Computed values

compound, space group, system, theory, result
NbVRu4Zn2, P4/mmm, "+1% uniaxial strain along [110], other dimensions held", PET-OMAD-S (machine-learned potential), energy relative to the unstrained structure 1.615 meV per atom; uniaxial stress σ (positive in tension) 3.751 GPa
B1 YN, -, "[001], [110] shear strain component = +1.12%", DFT (PBEsol), energy relative to the unstrained structure 0.710 meV per atom; stress in shear 1.416 GPa
NbAg3, P4/nmm, "-1.5% uniaxial strain along [001], other dimensions held", PET-OMat-S (machine-learned potential), energy relative to the unstrained structure 1.673 meV per atom; uniaxial stress σ (positive in tension) -2.005 GPa
Cu2Al5, #166, -0.8% (0001) biaxial strain, SevenNet-l3i5 (machine-learned potential), energy relative to the unstrained structure 0.779 meV per atom; mean in-plane normal stress in the tension-positive convention -1.099 GPa
Mg2PN3, #36, +1.2% uniaxial strain parallel to [010], DFT (PBEsol), energy relative to the unstrained structure 0.950 meV per atom; uniaxial stress σ (positive in tension) 2.443 GPa
Ge6SiC, P3m1, -1.2% biaxial strain in the (0001) plane, PET-OMat-S (machine-learned potential), energy relative to the unstrained structure 3.013 meV per atom; mean in-plane normal stress in the tension-positive convention -1.994 GPa
TaMo7, #123, -0.8% uniaxial strain parallel to [110], DFT (PBEsol), energy relative to the unstrained structure 1.297 meV per atom; uniaxial stress σ (positive in tension) -3.243 GPa
In3Ga4P3Sb4, #160, "+2.25% [0001] uniaxial strain, lateral dimensions fixed", BEEF-vdW, energy relative to the unstrained structure 4.107 meV per atom; uniaxial stress σ (positive in tension) 2.029 GPa
In3Ga4P6As, R3m, "+3% biaxial strain in the (0001) plane, other dimensions held", PET-OMAD-S (machine-learned potential), energy relative to the unstrained structure 19.63 meV per atom; mean in-plane normal stress in the tension-positive convention 4.345 GPa
Bi5SbS4Te5, #156, +2% (0001) biaxial strain, r2SCAN+D3(BJ), energy relative to the unstrained structure 6.003 meV per atom; mean in-plane normal stress in the tension-positive convention 1.567 GPa
KBe2F5, #5, -0.5% uniaxial strain parallel to [001], DFT (PBEsol), energy relative to the unstrained structure 0.056 meV per atom; uniaxial stress σ (positive in tension) -0.109 GPa
Pt2Al3, #164, -2% uniaxial strain parallel to [11-20], PET-MAD-S 1.6 (machine-learned potential), energy relative to the unstrained structure 3.728 meV per atom; uniaxial stress σ (positive in tension) -3.696 GPa
BiSbO2Se, #65, "-2.25% biaxial strain in (001), no Poisson relaxation", MS1, energy relative to the unstrained structure 12.84 meV per atom; mean in-plane normal stress in the tension-positive convention -5.078 GPa
LiLa2RuO6, #12, "-3.6% biaxial strain in (001), no Poisson relaxation", SevenNet-l3i5 (machine-learned potential), energy relative to the unstrained structure 24.97 meV per atom; mean in-plane normal stress in the tension-positive convention -9.669 GPa
MnAu2Sn, #225, +1.5% uniaxial strain parallel to [111], MACE-MPA-0 (machine-learned potential), energy relative to the unstrained structure 0.511 meV per atom; uniaxial stress σ (positive in tension) 0.531 GPa
Ti8Si2C3N, Cm, +1.5% shear strain between [001] and [010], PET-OMat-S (machine-learned potential), energy relative to the unstrained structure 1.215 meV per atom; stress in shear 2.044 GPa